Computed values

PET-OMat-S (machine-learned potential) gives AlBN2 (P-4m2, no. 115) an atomic volume of 8.1 Å^3/atom. HISS predicts that Co3NiAg2Al6 (I4mm, no. 107) (remark: doubtful) has an atomic volume of 13.3 Å^3/atom. DFT-r2SCAN predicts that BaScSn (P4/nmm) has an atomic volume of 34.2 Å^3/atom. DFT-HSE06 gives RbCdInBr6 (P312, no. 149) an atomic volume of 37.6 Å^3/atom. r²SCAN+D4 predicts that Ba5Sr2 (R-3m, no. 166) has an atomic volume of 61.5 Å^3/atom. DFT-r2SCAN gives Ag2InBS4 (I-4, no. 82) an atomic volume of 20.2 Å^3/atom. PET-OMAD-S (machine-learned potential) gives Zr6InBi (Pm-3) an atomic volume of 21.8 Å^3/atom. DFT-r2SCAN predicts that Cd4Sn2Se3S5 (Pm) has an atomic volume of 28.0 Å^3/atom.